{"compound": "ordered Ba0.5Sr0.5Si2", "space_group": "Immm", "method": "rev-vdW-DF2", "remark": "doubtful: it includes the strain energy of another functional's geometry", "formation energy [eV per atom]": -0.29}
{"compound": "BeZn4Se5", "space_group": "I-4m2", "method": "r2SCAN", "formation energy [eV per atom]": -0.85}
{"compound": "MoPt", "space_group": "Pmma", "method": "RPA@r²SCAN", "formation energy [eV per atom]": -0.37}
{"compound": "AuGeAs", "space_group": "P3m1", "method": "HSE06", "formation energy [eV per atom]": 0.16}